Calculated properties

crystal, space group, method, result
HgO3V, P-1, r²SCAN+rVV10 shifted to the HSE06 gap, refractive index at long wavelengths 2.43; electronic permittivity 5.92; refractive index at 589 nm 2.59; birefringence at long wavelengths 0.356; birefringence at 589 nm 0.455; Abbe number 10
Cs3MgMn2Cl9, R3m, r²SCAN+U+rVV10 shifted to the HSE06 gap, refractive index at long wavelengths 1.73; electronic permittivity 2.98; refractive index at 589 nm 1.75; birefringence at long wavelengths 0.010; birefringence at 589 nm 0.011; Abbe number 47
Al14O33Sr12, I-4, r²SCAN shifted to the HSE06 gap, refractive index at long wavelengths 1.63; electronic permittivity 2.65; refractive index at 589 nm 1.65; birefringence at long wavelengths 0.013; birefringence at 589 nm 0.014; Abbe number 38
Cl2Na2O5Pa2, I4/mmm, r²SCAN shifted to the HSE06 gap + SOC, refractive index at long wavelengths 1.80; electronic permittivity 3.26; refractive index at 589 nm 1.84; birefringence at long wavelengths 0.020; birefringence at 589 nm 0.021; Abbe number 34
ClCs4HTe, I4mm, r²SCAN+rVV10 shifted to the HSE06 gap, refractive index at long wavelengths 1.84; electronic permittivity 3.38; refractive index at 589 nm 1.93; birefringence at long wavelengths 0.012; birefringence at 589 nm 0.009; Abbe number 10
CaCe(CO3)2F, C2/c, r²SCAN+U shifted to the HSE06 gap, refractive index at long wavelengths 1.64; electronic permittivity 2.69; refractive index at 589 nm 1.65; birefringence at long wavelengths 0.082; birefringence at 589 nm 0.085; Abbe number 79
Al4S7Sn, Pc, r²SCAN shifted to the HSE06 gap, refractive index at long wavelengths 2.25; electronic permittivity 5.06; refractive index at 589 nm 2.35; birefringence at long wavelengths 0.064; birefringence at 589 nm 0.087; Abbe number 17
C13H9NO3, P-1, r²SCAN+rVV10 shifted to the HSE06 gap, refractive index at long wavelengths 1.87; electronic permittivity 3.48; refractive index at 589 nm 1.97; birefringence at long wavelengths 0.523; birefringence at 589 nm 0.716; onset of direct absorption at 1 per μm 3.22 eV
O8Sr3V2, R-3m, r²SCAN shifted to the HSE06 gap, refractive index at long wavelengths 1.95; electronic permittivity 3.80; refractive index at 589 nm 1.99; birefringence at long wavelengths 0.026; birefringence at 589 nm 0.027; Abbe number 32
H4K3Rb, I4/mmm, r²SCAN shifted to the HSE06 gap, refractive index at long wavelengths 1.59; electronic permittivity 2.52; refractive index at 589 nm 1.63; birefringence at long wavelengths 0.002; birefringence at 589 nm 0.002; Abbe number 18
BaCa2Bi2, P-3m1, r²SCAN shifted to the HSE06 gap + SOC, refractive index at long wavelengths 2.98; electronic permittivity 8.86; refractive index at 589 nm 3.51; birefringence at long wavelengths 0.055; birefringence at 589 nm 0.729; onset of direct absorption at 1 per μm 1.40 eV
Na6MoAs4, P63mc, r²SCAN+rVV10 shifted to the HSE06 gap, refractive index at long wavelengths 2.95; electronic permittivity 8.72; refractive index at 589 nm 2.54; birefringence at long wavelengths 0.090; birefringence at 589 nm 0.314; onset of direct absorption at 1 per μm 1.37 eV
(C4H10N2)(C6H6O2), P-1, r²SCAN+rVV10 shifted to the HSE06 gap, refractive index at long wavelengths 1.72; electronic permittivity 2.94; refractive index at 589 nm 1.75; birefringence at long wavelengths 0.253; birefringence at 589 nm 0.285; Abbe number 27
Rb2N2Se, C2/c, r²SCAN+rVV10 shifted to the HSE06 gap, refractive index at long wavelengths 2.04; electronic permittivity 4.15; refractive index at 589 nm 2.35; birefringence at long wavelengths 0.031; birefringence at 589 nm 0.024; onset of direct absorption at 1 per μm 2.68 eV
HgSn2Sr4, R-3m, r²SCAN shifted to the HSE06 gap + SOC, refractive index at long wavelengths 4.32; electronic permittivity 18.7; refractive index at 589 nm 3.24; birefringence at long wavelengths 0.110; birefringence at 589 nm 0.066; onset of direct absorption at 1 per μm 0.80 eV
Cu2Gd2O2STe, P4mm, r²SCAN shifted to the HSE06 gap, refractive index at long wavelengths 2.71; electronic permittivity 7.36; refractive index at 589 nm 2.99; birefringence at long wavelengths 0.074; birefringence at 589 nm 0.154; onset of direct absorption at 1 per μm 2.23 eV
AlMgNbOs, F-43m, r²SCAN shifted to the HSE06 gap, refractive index at long wavelengths 4.82; electronic permittivity 23.2; refractive index at 589 nm 6.35; onset of direct absorption at 1 per μm 1.62 eV; calculated onset above band gap 0.84 eV; onset of direct absorption at 10 per μm 1.66 eV
P2S6V, P1, r²SCAN+rVV10 shifted to the HSE06 gap, refractive index at long wavelengths 2.98; electronic permittivity 8.88; refractive index at 589 nm 2.68; birefringence at long wavelengths 0.414; birefringence at 589 nm 0.470; onset of direct absorption at 1 per μm 1.33 eV
FrLi5(BO3)2, C2/c, r²SCAN shifted to the HSE06 gap, refractive index at long wavelengths 1.61; electronic permittivity 2.59; refractive index at 589 nm 1.62; birefringence at long wavelengths 0.029; birefringence at 589 nm 0.029; Abbe number 60
C40H24N6O8Zn2, P-1, r²SCAN+rVV10 shifted to the HSE06 gap, refractive index at long wavelengths 1.89; electronic permittivity 3.57; refractive index at 589 nm 1.97; birefringence at long wavelengths 0.456; birefringence at 589 nm 0.537; Abbe number 14
CaLi2O4Si, I-42m, r²SCAN shifted to the HSE06 gap, refractive index at long wavelengths 1.67; electronic permittivity 2.80; refractive index at 589 nm 1.69; birefringence at long wavelengths 0.020; birefringence at 589 nm 0.022; Abbe number 66
GeInTe3, P-31m, r²SCAN+rVV10 shifted to the HSE06 gap, refractive index at long wavelengths 3.42; electronic permittivity 11.7; refractive index at 589 nm 4.28; birefringence at long wavelengths 0.363; birefringence at 589 nm 1.165; onset of direct absorption at 1 per μm 1.56 eV
Ca2O6VZr, C2/m, r²SCAN+U shifted to the HSE06 gap, refractive index at long wavelengths 2.11; electronic permittivity 4.47; refractive index at 589 nm 2.18; birefringence at long wavelengths 0.088; birefringence at 589 nm 0.103; onset of direct absorption at 1 per μm 2.97 eV
BBa2IO3, P-3m1, r²SCAN shifted to the HSE06 gap, refractive index at long wavelengths 1.80; electronic permittivity 3.24; refractive index at 589 nm 1.83; birefringence at long wavelengths 0.024; birefringence at 589 nm 0.025; Abbe number 38